First-principles data

Formula, Space group, System, Functional, Remark, Work function [eV]
cobalt, Fm-3m, "(5 -1 1) surface plane, miscut from (100), without reconstruction", RPBE on rescaled PBEsol geometries, not checked against measurements, 4.24
Al(111) with one in four surface atoms substituted by Ni, -, -, r2SCAN+rVV10, the clean slab's structure differs between functionals; the added element's arrangement is assumed, 4.10